First-principles data

Calculations on CuAl2O4 in Imma with r2SCAN+U yield a net spin moment of 0.00 μ_B/atom. With r²SCAN, we obtain for Co₃Ni in P6₃/mmc a net spin moment of 1.51 μ_B/atom. Calculations on CuHfVO5 in P1 with r²SCAN yield a net spin moment of 0.00 μ_B/atom. With r²SCAN, we obtain for Ba₂La₂NbAs₅ in C2 a net spin moment of 0.00 μ_B/atom. With r²SCAN, we obtain for Ti4Mn4N in R-3m a net spin moment of 0.14 μ_B/atom. With r2SCAN+D4, we obtain for TiHg₂ in P6/mmm a net spin moment of 0.00 μ_B/atom. With r2SCAN+U, we obtain for Li₃Ni₂RuO₆ in Fddd a net spin moment of 0.00 μ_B/atom. Calculations on BaIrTe3 in Pc with r²SCAN yield a net spin moment of 0.00 μ_B/atom. With r²SCAN, we obtain for AlF₃ in Pnma a net spin moment of 0.00 μ_B/atom. Calculations on GaNb3N6 in P-3m1 with r²SCAN yield a net spin moment of 0.00 μ_B/atom. With r2SCAN+rVV10, we obtain for Cu₂Ga₂TaSe₅ in P1 a net spin moment of 0.01 μ_B/atom. With r²SCAN, we obtain for Ti₂TaVN₆ in P4mm (remark: the magnetic order is undecided) a net spin moment of 0.03 μ_B/atom. With r2SCAN+U, we obtain for Mn2NbO6 in P42nm a net spin moment of 0.78 μ_B/atom. With r²SCAN, we obtain for Sr₅La₂Sc₂Ti₄V₂Sb₂O₁₇ in I4/mmm a net spin moment of 0.02 μ_B/atom. Calculations on BaFe₆As₄O₂₀ in Pm with r2SCAN+U (remark: the magnetic order is undecided) yield a net spin moment of 0.32 μ_B/atom. Calculations on HfMoO₅ in P4₁2₁2 with r2SCAN+rVV10 yield a net spin moment of 0.00 μ_B/atom. With r2SCAN+U+rVV10, we obtain for YVI5 in P-1 (remark: the magnetic order is undecided) a net spin moment of 0.43 μ_B/atom. Calculations on CaZrAs in P4/nmm with r²SCAN yield a net spin moment of 0.00 μ_B/atom. Calculations on SbB₂O₃F₃ in P-1 with rev-vdW-DF2 yield a net spin moment of 0.00 μ_B/atom. Calculations on HfCuAg₂ in Cmcm with r²SCAN yield a net spin moment of 0.00 μ_B/atom. Calculations on Ge2As2Te5 in P-3m1 with vdW-DF3-opt2 yield a net spin moment of 0.00 μ_B/atom. With r2SCAN+rVV10, we obtain for SrHfSe₃ in Cmcm a net spin moment of 0.00 μ_B/atom. With r²SCAN, we obtain for Gd₄O₅ in Immm a net spin moment of 0.00 μ_B/atom. With r2SCAN+U, we obtain for SrRuO(O₂)₂ in P4/mcc a net spin moment of 0.00 μ_B/atom.